First-principles data

* substitutional Ti on one Sc site 4.8 Å below the Sc-terminated ScSi(010) surface, axes c < a < b: BEEF-vdW on rescaled rev-vdW-DF2 geometries (remark: the same calculation in rev-vdW-DF2 missed its lab check on pure metals) reaction energy ΔE for host + Ti(s) → Ti-substituted host + Sc(s) 0.40 eV
* Mo_Al defect 2.2 Å beneath the Al/Ir-terminated (110) surface of IrAl: BEEF-vdW on rescaled rev-vdW-DF2 geometries (remark: the same calculation in rev-vdW-DF2 missed its lab check on pure metals) reaction energy ΔE for host + Mo(s) → Mo-substituted host + Al(s) 2.57 eV, impurity segregation energy, E(this site) − E(same site type 4.4 Å deep) -0.85 eV
* substitutional Ti at a site 4.6 Å below the Mo(100) surface: r2SCAN+rVV10 on rescaled rev-vdW-DF2 geometries (remark: the same calculation in rev-vdW-DF2 missed its lab check on pure metals) reaction energy ΔE for host + Ti(s) → Ti-substituted host + Mo(s) -0.55 eV
* substitutional C at a lattice site 4.5 Å below the stepped Rh(211) surface, relaxed C position: off-site: rev-vdW-DF2 (remark: this method missed its lab check on pure metals) ΔE_sub for C replacing Rh, with μ(C) = E(CH₄, gas) − 2 E(H₂, gas) and μ(Rh) = E(solid Rh) per atom 3.51 eV
* N in place of one Ti atom 0.6 Å below the Si/Ti-terminated C54-TiSi2(131) surface, axes a < b < c, N relaxes off the site: RPBE on rescaled rev-vdW-DF2 geometries (remark: the same calculation in rev-vdW-DF2 missed its lab check on pure metals; metastable, as the impurity lies lower away from the site) E_form(N_Ti) with respect to NH₃(g) − 3/2 H₂(g) and solid Ti 2.99 eV, impurity segregation energy, E(this site) − E(same site type 4.6 Å deep) -1.61 eV
* Cu-substituted tetragonal MoSi₂(112) (Si-terminated, one Si → Cu, site depth 4.4 Å): RPBE on rescaled rev-vdW-DF2 geometries (remark: the same calculation in rev-vdW-DF2 missed its lab check on pure metals) reaction energy ΔE for host + Cu(s) → Cu-substituted host + Si(s) 1.72 eV
* Pt in place of one Ru atom 3.9 Å below the stepped Ru(10-15) surface: r2SCAN+rVV10 on rescaled rev-vdW-DF2 geometries (remark: the same calculation in rev-vdW-DF2 missed its lab check on pure metals) reaction energy ΔE for host + Pt(s) → Pt-substituted host + Ru(s) -0.03 eV
* single F_Si defect in the first atomic layer of Ni/Si-terminated NiSi(111), b < a < c setting, F relaxes off-site: BEEF-vdW on rescaled rev-vdW-DF2 geometries (remark: the same calculation in rev-vdW-DF2 missed its lab check on pure metals; metastable, as the impurity lies lower away from the site) formation energy of substitutional F on the Si site relative to HF(g) − 1/2 H₂(g) and Si(s) -0.06 eV, impurity segregation energy, E(this site) − E(same site type 4.9 Å deep) -2.66 eV
* C in place of one Co atom 4.1 Å below the Al/Co-terminated CoAl(110) surface, C relaxes off the site: RPBE on rescaled rev-vdW-DF2 geometries (remark: the same calculation in rev-vdW-DF2 missed its lab check on pure metals) E_sub (C vs. CH₄(g) − 2 H₂(g), Co vs. FM solid Co) 5.54 eV
* substitutional Ag on one Si site 5.1 Å below the Si-terminated PtSi(011) surface, c > a > b cell setting: rev-vdW-DF2 (remark: this method missed its lab check on pure metals) reaction energy ΔE for host + Ag(s) → Ag-substituted host + Si(s) 1.18 eV
* substitutional Al at a site 4.6 Å below the Pt(111) surface: r2SCAN+rVV10 on rescaled rev-vdW-DF2 geometries (remark: the same calculation in rev-vdW-DF2 missed its lab check on pure metals) reaction energy ΔE for host + Al(s) → Al-substituted host + Pt(s) -3.06 eV
* substitutional W on one Si site 1.5 Å below the Si-terminated CoSi₂(111) surface: rev-vdW-DF2 (remark: this method missed its lab check on pure metals; the thin clean slab is slightly more stable with its upper planes slid) reaction energy ΔE for host + W(s) → W-substituted host + Si(s) 1.02 eV, impurity segregation energy, E(this site) − E(same site type 6.1 Å deep) 0.19 eV